Relaxed structures from a DFT study of gaseous AsMe2(tBu); name: (tert-butyl)dimethylarsine

They can include metastable forms and fragments. An ion may have rearranged or come apart. Learned potentials proposed many of the starting structures.

The neutral form of AsMe2(tBu) (1 As, 6 C and 15 H atoms, singlet), relaxed in ωB97X-D3(BJ):
22
pbc="F F F"
As -1.128 -0.837 -0.281
C -0.872 -1.638 1.487
H 0.19 -1.718 1.761
H -1.403 -1.051 2.25
H -1.308 -2.647 1.471
C 0.1 -2.015 -1.249
H 1.047 -2.164 -0.71
H 0.311 -1.605 -2.247
H -0.39 -2.991 -1.381
C 1.438 0.522 0.305
C -0.006 0.797 -0.115
C -0.033 1.479 -1.488
C -0.694 1.695 0.92
H 1.495 0.004 1.275
H 1.99 1.473 0.408
H 1.972 -0.087 -0.441
H -1.065 1.696 -1.808
H 0.52 2.434 -1.455
H 0.437 0.851 -2.263
H -0.663 1.252 1.928
H -0.189 2.676 0.973
H -1.75 1.874 0.659

The cation of AsMe2(tBu) (1 As, 6 C and 15 H atoms, charge +1, doublet), relaxed in ωB97X-D3(BJ):
22
pbc="F F F"
As -0.141 -1.167 -0.256
C -2.038 -1.381 -0.404
H -2.506 -0.983 0.51
H -2.409 -0.841 -1.284
H -2.27 -2.451 -0.497
C 0.452 -2.068 1.325
H 0.022 -1.556 2.2
H 1.548 -2.05 1.38
H 0.095 -3.107 1.297
C 1.935 0.749 -0.103
C 0.421 0.71 -0.323
C 0.027 1.268 -1.693
C -0.341 1.406 0.815
H 2.224 0.346 0.879
H 2.267 1.799 -0.137
H 2.48 0.203 -0.888
H -1.058 1.207 -1.872
H 0.306 2.332 -1.733
H 0.552 0.753 -2.513
H -0.097 0.987 1.804
H -0.038 2.466 0.826
H -1.431 1.379 0.669

The neutral form of AsMe(tBu) (1 As, 5 C and 12 H atoms, doublet), relaxed in ωB97X-D3(BJ):
18
pbc="F F F"
As -0.572 0.904 1.463
C 0.701 -0.226 2.429
H 1.737 0.058 2.187
H 0.563 -1.29 2.184
H 0.547 -0.09 3.509
C -1.086 1.146 -1.307
C -0.284 0.221 -0.383
C 1.201 0.267 -0.756
C -0.818 -1.213 -0.494
H -0.721 2.185 -1.25
H -2.156 1.15 -1.042
H -0.999 0.814 -2.356
H 1.617 1.28 -0.635
H 1.337 -0.028 -1.813
H 1.798 -0.424 -0.141
H -0.268 -1.907 0.161
H -1.886 -1.267 -0.227
H -0.711 -1.58 -1.53

The cation of AsMe(tBu) (1 As, 5 C and 12 H atoms, charge +1, singlet), relaxed in ωB97X-D3(BJ):
18
pbc="F F F"
As -0.845 0.448 1.318
C 0.587 -0.306 2.359
H 1.305 0.519 2.516
H 1.112 -1.129 1.856
H 0.203 -0.632 3.335
C -0.985 1.172 -1.449
C -0.196 0.278 -0.493
C 1.301 0.271 -0.771
C -0.83 -1.123 -0.323
H -0.6 2.202 -1.424
H -2.059 1.2 -1.206
H -0.879 0.795 -2.479
H 1.709 1.29 -0.708
H 1.478 -0.094 -1.795
H 1.865 -0.374 -0.084
H -0.089 -1.929 -0.247
H -1.456 -1.263 0.654
H -1.623 -1.324 -1.057

The anion of AsMe(tBu) (1 As, 5 C and 12 H atoms, charge -1, singlet), relaxed in ωB97X-D3(BJ):
18
pbc="F F F"
As -0.529 0.992 1.488
C 0.654 -0.304 2.45
H 1.713 -0.251 2.14
H 0.32 -1.353 2.365
H 0.613 -0.034 3.52
C -1.102 1.139 -1.306
C -0.264 0.255 -0.378
C 1.203 0.324 -0.816
C -0.756 -1.193 -0.493
H -0.769 2.19 -1.249
H -2.166 1.111 -1.015
H -1.024 0.808 -2.362
H 1.572 1.361 -0.773
H 1.336 -0.055 -1.853
H 1.846 -0.283 -0.157
H -0.195 -1.86 0.183
H -1.82 -1.263 -0.217
H -0.632 -1.584 -1.526
